DFT results

At the r2SCAN level, the (11-20) surface of Ti2ZrMoC4 (R3m) (4.7 Å film) shows a density of states within about 0.2 eV of the Fermi energy of 0.470 states/eV per atom.
At the r2SCAN level, monoclinic PtSeTe (P21/m, #11) shows a density of states within about 0.2 eV of the Fermi energy of 0.313 states/eV per atom.
According to PBEsol, orthorhombic Y4MnGe8 (Pmm2, #25) has a unit-cell edge length a of 3.965 Å, a cell parameter along the b axis of 4.122 Å and a lattice constant c of 15.76 Å.
At the PBEsol level, a (11-20) slab of hexagonal ordered CaCuP0.5As0.5 (P-6m2, #187) (6.1 Å film) shows an electron affinity of 3.8 eV.
According to optPBE-vdW, monoclinic Sb2NiCS2 (Cm, #8) has a density of states within about 0.4 eV of the Fermi energy of 0.528 states/eV per atom.
At the mBJ level, a gold atom occupying a lead lattice site (AuPb) in rocksalt PbTe (1 in 16) shows a computed maximum bandgap in the neighbourhood of the Fermi energy of 0.817 eV and a computed HOMO-LUMO gap of 0.000 eV. In experiments on undoped PbTe (Fm-3m), the band gap is 0.31 eV (direct).
At the LDA level, CeTeCl (P4/nmm) (remark: doubtful: it includes the strain energy of another functional's geometry) shows a formation energy from the elements of -1.8 eV/atom.
According to HSE06, Sn substituting for Ga in NbRhCoGa (I-4m2) (12.5% Sn) has a density of states within about 0.4 eV of the Fermi energy of 0.376 states/eV per atom.
At the r2SCAN level, a neutral tellurium self-interstitial (Te_{i}) in orthorhombic ordered Cd0.25Hg0.25Zn0.5Te (Amm2, #38) (32-atom cell) shows a largest host-atom relaxation distance of 1.456 Å.
According to GLLB-SC, a (110) slab of tetragonal ordered GaAs0.5Sb0.5 (I-42d, #122) (8.4 Å film) has a computed VBM–CBM gap of 1.5 eV. Measurements on bulk GaAs0.5Sb0.5 (alloy, F-43m) find a band gap of 0.81 eV.
According to LAK, hexagonal ordered ZrSb0.5P0.5 (P63/mmc, #194) has a density of states within about 0.4 eV of the Fermi energy of 0.281 states/eV per atom.
At the rVV10 level, a two-dimensional (2D) nanosheet of monoclinic NbAsSe5 (P21/m, #11) (2 layers) shows a workfunction of 4.9 eV.